Simulation summary

| compound | system | theory | surface formation energy [J/m2] |
|---|---|---|---|
| chalcopyrite ZnSiP<sub>2</sub> | (102) surface plane | DFT (r2SCAN) | 1.0 |